Simulation summary

DFT (r2SCAN) predicts that monoclinic CdMgSrP2 (P21/c) (temperature: 300, carriers: holes, doping: 19) has an effective energy of the polar optical phonons of 35 meV and a P-wave modulus M as provided to AMSET of 115 GPa. DFT (r2SCAN) gives trigonal Ga6In7Cu14TlO28 (P-3) (temperature: 300, carriers: electrons, doping: 19) an effective energy of the polar optical phonons of 54 meV and a P-wave modulus M as provided to AMSET of 207 GPa.